Calculated properties

Q: What does r2SCAN+rVV10 give for GeTeSe4 [P1]?
A: The average volume per atom is 31.1 Å3/atom.

Task: estimate the r2SCAN+rVV10 result for monoclinic LiAlHO [Pm].
Answer: average volume per atom 11.7 Å3/atom

Q: What does r2SCAN+rVV10 give for tetragonal MgScAlS$_4$ [P4$_1$22] (ISPIN = 1)?
A: The average volume per atom is 19.8 Å3/atom.

Task: estimate the r2SCAN+rVV10 result for monoclinic RuSF$_2$ [P2$_1$].
Answer: average volume per atom 13.9 Å3/atom

Task: estimate the DFT-r2SCAN result for LaPrAl2O6 [R32].
Answer: average volume per atom 10.8 Å3/atom

Q: What does r2SCAN+rVV10 give for monoclinic AuSn$_2$SiAs$_3$ [Pc]?
A: The average volume per atom is 22.8 Å3/atom.

Q: What does DFT-r2SCAN give for orthorhombic Mn$_2$Pd [Cmcm]?
A: The average volume per atom is 14.8 Å3/atom.

Q: What does DFT-r2SCAN give for Y2Zn2O5 [Fdd2]?
A: The average volume per atom is 13.3 Å3/atom.